First-principles data

compound	space group	method	absorption of a small sphere in water (400 to 700 nm) [μm²/μm³]	absorption of a small sphere in water (700 to 1350 nm) [μm²/μm³]
RuTa₂Sc	Immm	DFT (r2SCAN)	9.3	4.4
Zn₅Rh₆Ta	Cmmm	DFT (r2SCAN)	12	5.8
ZnAu₆La₂	P-3m1	DFT (r2SCAN)	28	5.1
Zn₂RhTi	F-43m	DFT (r2SCAN)	13	3.4
BiPd₃Ba	Imma	r2SCAN+rVV10	21	6.4
RhNiCo	Imm2	DFT (r2SCAN)	11	2.9
TaSnS₄	C2/m	r2SCAN+rVV10	16	5.7
YbLa₂H₈	Immm	DFT (r2SCAN)	4.6	3.8
Np₂AsN₂	P-3m1	DFT (r2SCAN)	14	4.8
Zn₅Rh₆Ge	Cmmm	DFT (r2SCAN)	17	8.1
In₂PtBa₆O	Fm-3m	DFT (r2SCAN)	24	13
Al₃Cu₂NiHf₂Y	Amm2	DFT (r2SCAN)	15	6.0